Simulation summary

Q: What does WC give for Mo substituting for Cr (site 2 of 4) in Ta3Cr8Ga (P3m1) (1 in 24) (remark: doubtful: it includes the strain energy of another functional's geometry)?
A: The energy of substitution is 0.4 eV.

Task: estimate the optPBE-vdW result for Al-site Cd in Cu<sub>9</sub>GaAl<sub>2</sub> (P4/mmm) (1 out of 8) (remark: doubtful: it includes the strain energy of another functional's geometry).
Answer: energy of substitution 1.0 eV